Calculated properties

compound	system	method	remark	result
N_O with added H near the a-HfO2/a-In3GaZn2O8 interface	6.4 Å from interface 1 on the amorphous In3GaZn2O8 side	HSE06	one site in one model; a metastable level; the passivant doesn't stay bonded at the defect; includes a wider rearrangement of the stack; its depth differs with its charge; this method missed its lab check	E_t − E_v (+6/+5), a-In3GaZn2O8 1.09 eV
surface reaction ZrBr(a) → Zr(a) + Br(a) on Si-terminated ZrSi2(021), indexed with c < a < b	-	rev-vdW-DF2	this method puts whole depositions too far uphill	ΔE of reaction with adsorbates at infinite separation 0.58 eV
amorphous indium gallium zinc oxide with an atomic ratio of In:Ga:Zn = 2:1:2	In atom (neighbours O at 2.09, 2.13, 2.14, 2.21, 2.22 and 2.51 Å; nearest metal Zn at 2.89 Å; 5.32 Å from the defect) at an O vacancy holding one H (charge 0; as H on metal; the missing O was bonded to 2 In and 1 Ga; nearest metals Ga at 1.6 Å, In at 1.7 Å, Ga at 3.3 Å, In at 3.4 Å and Zn at 3.5 Å)	LAK on r2SCAN geometries	not checked against measurements; a learned potential made the glass; it may ionize in a larger cell; the isotropic part lacks core polarization; this form is never the stable one in HSE06	isotropic hyperfine interaction with the indium-115 nucleus 75.0 MHz; ¹¹⁵In hyperfine interaction along the principal axis of weakest coupling 73.0 MHz; second-strongest principal hyperfine coupling to the indium-115 nucleus 73.0 MHz; A_max(¹¹⁵In) (hyperfine principal value of largest magnitude) 78.0 MHz
gaseous Ni(CO)3(CNMe)	name: tricarbonyl(methyl isocyanide)nickel	binary-encounter-Bethe (BEB) theory on Hartree-Fock orbitals with an ωB97M-V threshold	not checked against measurements; its ionization threshold is unsure	electron collisional ionisation rate coefficient in a Maxwellian plasma with kT_e = 2 eV 4.8e-16 m³/s; electron collisional ionisation rate coefficient in a Maxwellian plasma with kT_e = 3 eV 2.8e-15 m³/s; electron collisional ionisation rate coefficient in a Maxwellian plasma with kT_e = 5 eV 1.6e-14 m³/s
HfSi2(s) formation via HfBr4(g) + 4 SiH4(g) → HfSi2(s) + 2 SiBr2(g) + 8 H2(g)	-	optB88-vdW//rev-vdW-DF2	this method missed its lab check, putting depositions too far uphill	ΔE_el for the reaction 3.46 eV; Gibbs free energy change at 200 °C for gaseous reactants and products each at 1 bar 0.41 eV; Gibbs free energy change at 300 °C for gaseous reactants and products each at 1 bar -0.16 eV; Gibbs free energy change at 400 °C for gaseous reactants and products each at 1 bar -0.74 eV
ZrO2(-111) (monoclinic, hydroxylated, bridging OH at 4.5 nm⁻²)	O atom (bonded to C, and to Zr of the surface) of intact adsorbed acetone, θ = 0.75 nm⁻²	r2SCAN+rVV10	a bond of the surface opens	bonded O–C distance 1.37 Å; length of the O-Zr bond to the substrate 2.03 Å; height above the topmost non-hydrogen atom of the adsorbate-free surface 0.3 Å
SiH3Cl adsorbed on Si-terminated PtSi(011) (axes b < a < c) precovered with 15.8 Si per nm²	slab area 1.58 × 10⁻¹⁴ cm² per cell	rev-vdW-DF2	this method missed its lab check on clean surfaces; the search may have missed a lower arrangement of the layer	binding energy to the surface (negative if bound) -0.37 eV; change in adsorption energy relative to the clean surface (positive = weaker binding) -0.06 eV
ZnF2(110) with one added ZnF2 unit	reaction Zn* + 2 F* + 2 H(Me2amd)(g) → Zn(Me2amd)2(g) + 2 HF(g) (Me2amd = N,N'-dimethylacetamidinate) at the added Zn atom (originally bonded to 5 F), periodic surface cell, 1.65 nm² in area	HSE06-D3(BJ)//r2SCAN+rVV10	r2SCAN+rVV10 missed its lab check on which materials etch	overall energy of reaction per atom etched 2.02 eV